First-principles data

Crystal & Symmetry & Method & Mixing enthalpy with respect to P3m1 In$_4$Al$_2$P$_3$As$_3$ and P3m1 In$_4$Al$_2$P$_3$Sb$_3$ [meV/atom] \\
\hline
Al$_4$In$_8$P$_6$SbAs$_5$ & Cm & PET-OMat-S (machine-learned potential) & 4.069 \\